Computed values

1. electron-impact ion-pair formation from gas-phase CH<sub>3</sub>OO producing O<sub>2</sub>⁻ and CH<sub>3</sub>⁺, parent molecule: methylperoxyl radical: B2GP-PLYP-D3(BJ)//ωB97X-D3(BJ) (remark: not checked against measurements) thermochemical threshold E<sub>th</sub>(0 K) 10.59 eV
2. gas-phase dissociative ionization e⁻ + chd → C6H7 (SMILES [CH]1C=CC=CC1) + H⁺ + 2 e⁻, parent molecule: 1,3-cyclohexadiene: ωB97M-V//ωB97X-D3(BJ) thermochemical threshold E<sub>th</sub>(0 K) 16.61 eV
3. the gas-phase dissociative ionization e⁻ + FeBr2(CO)4 → FeBr(CO)4⁺ + Br + 2 e⁻: ωB97M-V//ωB97X-D3(BJ) (remark: not checked against measurements; a ground state's spin is unsure) thermochemical threshold E<sub>th</sub>(0 K) 10.13 eV
4. gas-phase negative ion formation via e⁻ + Al(SiH<sub>3</sub>)Cl<sub>2</sub> → Al(SiH<sub>3</sub>)Cl + Cl⁻: PBE0-D3(BJ)//ωB97X-D3(BJ) (remark: not checked against measurements) thermochemical threshold E<sub>th</sub>(0 K) 1.34 eV
5. gas-phase dissociative ionization e⁻ + MoO(Me-amd)2 → Mo(Me-amd)2 + O⁺ + 2 e⁻, Me-amd: N,N'-dimethylacetamidinato: ωB97M-V//ωB97X-D3(BJ) (remark: not checked against measurements) thermochemical threshold E<sub>th</sub>(0 K) 20.74 eV
6. gas-phase dissociative ionization e⁻ + SnCl2(NMe2) → SnCl(NMe2) + Cl⁺ + 2 e⁻: B2GP-PLYP-D3(BJ)//ωB97X-D3(BJ) (remark: not checked against measurements) thermochemical threshold E<sub>th</sub>(0 K) 14.98 eV
7. gas-phase ion-pair dissociation e⁻ + VO(NH<sub>2</sub>)<sub>2</sub> → V(NH<sub>2</sub>)<sub>2</sub>⁺ + O⁻ + e⁻: CCSD(T)//ωB97X-D3(BJ) (remark: not checked against measurements; some of this molecule's thresholds have a large triples correction) thermochemical threshold E<sub>th</sub>(0 K) 12.49 eV
8. gas-phase electron-impact dissociative ionization e + CHF<sub>2</sub>Br → CHFBr⁺ + F + 2e: ωB97M-V//ωB97X-D3(BJ) thermochemical threshold E<sub>th</sub>(0 K) 13.30 eV